r2SCAN predicts that Mo_Cu substitutional defect in amorphous Cu$_{50}$Zr$_{50}$ (averaged over sites) (remark: not checked against measurements; a learned potential made the glass; some hops differ from the host atom's; only 1 site gave a value; sites were chosen for an easy hop of the host's atom) has an E$_b$(solute–V_Cu), neighbouring pair, positive for attraction of 0.22 eV. r2SCAN predicts that Ru_Cu substitutional defect in amorphous Cu$_{50}$Zr$_{50}$ (averaged over sites) (remark: not checked against measurements; a learned potential made the glass; only 1 site gave a value; sites were chosen for an easy hop of the host's atom) has an E$_b$(solute–V_Cu), neighbouring pair, positive for attraction of 0.15 eV. PBEsol on r²SCAN geometries predicts that Ru_Cu substitutional defect in amorphous Cu$_{50}$Ta$_{50}$ (averaged over sites) (remark: not checked against measurements; a learned potential made the glass; only 2 sites gave a value; sites were chosen for an easy hop of the host's atom) has an E$_b$(solute–V_Cu), neighbouring pair, positive for attraction of 0.03 eV and a jump barrier into an adjacent copper vacancy of 0.76 eV. PBEsol on r²SCAN geometries predicts that Ta_Cu substitutional defect in amorphous Cu$_{50}$Ta$_{50}$ (averaged over sites) (remark: not checked against measurements; a learned potential made the glass; some hops differ from the host atom's; only 2 sites gave a value; sites were chosen for an easy hop of the host's atom) has an E$_b$(solute–V_Cu), neighbouring pair, positive for attraction of 0.54 eV. r2SCAN predicts that Ag on Cu's site in amorphous Cu50Ta50 (mean over sites) (remark: not checked against measurements; a learned potential made the glass; only 2 sites gave a value; sites were chosen for an easy hop of the host's atom) has an E$_b$(solute–V_Cu), neighbouring pair, positive for attraction of 0.11 eV and a jump barrier into an adjacent copper vacancy of 0.50 eV. PBEsol on r²SCAN geometries predicts that Ir_Cu substitutional defect in amorphous Cu$_{50}$Ta$_{50}$ (averaged over sites) (remark: not checked against measurements; a learned potential made the glass; only 2 sites gave a value; sites were chosen for an easy hop of the host's atom) has an E$_b$(solute–V_Cu), neighbouring pair, positive for attraction of 0.07 eV and a jump barrier into an adjacent copper vacancy of 0.91 eV.